Calculated properties

compound  symmetry  method  result
tetragonal Cs2TeO4  No. 139  r2SCAN  directionally averaged hole effective mass (harmonic mean) 1.723 m0; Hill-averaged shear modulus G_H 32.64 GPa; Young's modulus (Voigt–Reuss–Hill average) 78.50 GPa; C11 153.2 GPa; C12 27.31 GPa
hexagonal La2Pt8NiPd  No. 194  HSE06  calculated electronic band gap 0.0 eV